Computed values

| Compound | Symmetry | Theory | Result |
|---|---|---|---|
| WTa2Pt | P4/mmm | r2SCAN | DOS within ~0.2 eV of EF 0.757 states/eV per atom; mean Fermi speed 3.965 10⁵ m/s |
| AgAu4Sn | F-43m | LDA | average volume per atom 18.8 Å^3/atom |